Computed values

intermetallic MgLaSn (P4/nmm) by optB88-vdW → volume 29 Å³/atom
Ti6C3N2 (C2/m), (110) surface, 8.7 Å film by hybrid DFT (HSE06) (remark: doubtful: it includes the strain energy of another functional's geometry) → surface energy 3.0 J/m2
intermetallic Sc3Zr (P-6m2), Nb on the Zr site, sublattice concentration 1/9 by hybrid DFT (HSE06) (remark: doubtful: it includes the strain energy of another functional's geometry) → substitution energy 0.5 eV
Ta3NbMn2, (110) film, about 9 Å thick ({110} on the underlying cubic axes), with Re for the outermost Mn by hybrid DFT (HSE06) → work function 4.8 eV